{"compound": "(0001) face of ruthenium with 25% of its hcp hollows filled by oxygen in a 2×2 superstructure", "system": "surface Ru atom (bonded to 9 Ru, and to O and C of the adsorbate; 1.2 Å below the adsorbate-free surface's top heavy atom; one of 3 alike) beside intact adsorbed tricarbonyl(2,3-dimethylbutadiene)ruthenium, coverage 0.99 per nm²", "method": "r²SCAN ΔSCF on r²SCAN+rVV10 geometries", "remark": "its lab check passed, but had no case like this; at best metastable, as a reacted form is lower", "Fermi-referenced Ru 3d5/2 XPS binding energy calibrated to a single measured peak [eV]": 279.83, "Ru 3d5/2 BE shift from the substrate signal [eV]": -0.16, "initial-state component of the Ru 3d5/2 binding energy shift with respect to the substrate line [eV]": -0.15, "final-state contribution to the Ru 3d5/2 core-level shift relative to the substrate peak [eV]": -0.01}
{"compound": "bare RuAl(110) surface", "system": "surface Ru atom (bonded to 6 Al and 4 Ru, and to Cl of the adsorbate; 0.2 Å above the adsorbate-free surface's top heavy atom; one of 4 alike) beside intact adsorbed NbCl5, coverage 1.00 per nm²", "method": "PBEsol ΔSCF on r²SCAN+rVV10 geometries", "remark": "its lab check passed, but had no case like this; its calibration, in a metal, may not carry over; at best metastable, as a reacted form is lower", "Fermi-referenced Ru 3d5/2 XPS binding energy calibrated to a single measured peak [eV]": 278.96}